DFT results

1. Zr2N [P-3m1, #164]: LDA (remark: doubtful: it includes the strain energy of another functional's geometry) structural energy difference relative to the P42/mnm form 65.77 meV per atom
2. bromellite (BeO): MS-B86bl structural energy difference relative to the P42/mnm form -11.94 meV per atom